Computed values

Na2Bi(CO3)(PO4) (P2_1/m) by r2SCAN meta-GGA => E_hull 12 meV per atom, E_coh 4.93 eV/atom, density 3.98 g/cm³, formation energy with SOC -1.948 eV/atom
WPd3 (Pmmn) by r2SCAN meta-GGA => theoretical band gap Eg 0.00 eV
Sn2Se3S (Pmn21) by r2SCAN+rVV10 => m*h,a 0.31 m_0, c-axis hole effective mass 1.4 m_0, mh* along b 4.4 m_0
Ti5AlTe2 (I4/mcm) by r2SCAN meta-GGA => logarithmic volume derivative of the magnetic moment 3.10, bulk modulus (K) 122 GPa